Calculated properties

titanium orthosilicate (TiSiO4) in Cmmm by MACE-MPA-0 (machine-learned potential) → incompressibility 248 GPa
HfZrTi2S8 in P3m1 by PET-MAD-S 1.6+D3(BJ) (machine-learned potential) → incompressibility 41 GPa
ordered In0.5Ga0.5Sb in P3m1, lattice fixed to that of InAlSb2 by PBE → incompressibility 40 GPa
Pd2AuIn2 in P3m1 by PET-OMat-S (machine-learned potential) → incompressibility 93 GPa
WFe2Al in Fm-3m by MACE-MPA-0 (machine-learned potential) (remark: not the ground state) → incompressibility 240 GPa
W2MoSi6 in C222 by optB88-vdW → incompressibility 198 GPa
CsRbAgAsCl6 in F-43m by MACE-MPA-0 (machine-learned potential) → incompressibility 24 GPa
NiAu7 in Fm-3m by PBE → incompressibility 145 GPa
rutile nickel fluoride by PBEsol (remark: not the ground state; doubtful) → incompressibility 132 GPa [expt.: bulk modulus 119.75 GPa (298 K, isothermal)]
FeZnTe2 in R3m by SevenNet-0 (machine-learned potential) (remark: not the ground state) → incompressibility 45 GPa
lithium rubidium sulfate (RbLiSO4) in P63 by PBE → incompressibility 34 GPa
ordered Ga0.5Al0.5Sb in R3m by PET-OMAD-S+D3(BJ) (machine-learned potential) → incompressibility 55 GPa
Ca3Zn2O5 in R-3m by MACE-MPA-0 (machine-learned potential) → incompressibility 128 GPa
NbTa2Si6 in C2/m by PET-MAD-S 1.6 (machine-learned potential) → incompressibility 153 GPa
TiNbB2 in P4/mmm, lattice fixed to that of TiNbC2 by PBE → incompressibility 302 GPa
ZrMoC2 in P4/mmm by r²SCAN → incompressibility 279 GPa
PtAg2Ir3 in P4mm by PET-OMat-S (machine-learned potential) → incompressibility 192 GPa
HfTaC2 in P4/mmm by PBE → incompressibility 283 GPa
Zr2WMoN4 in Cm by PET-OMAD-S (machine-learned potential) → incompressibility 282 GPa
Ag5CuSn2 in Pm by SevenNet-0 (machine-learned potential) → incompressibility 78 GPa
ordered ZnS0.2Te0.8 in R3m by Stillinger-Weber (force field) → incompressibility 69 GPa
ordered AlP0.2As0.8 in Cm by GFN1-xTB (tight binding) → incompressibility 68 GPa
In4AlP3Sb2 in R3m by PET-MAD-S 1.6 (machine-learned potential) → incompressibility 56 GPa
EuRhPdAl9 in P-6m2 by SevenNet-l3i5 (machine-learned potential) → incompressibility 80 GPa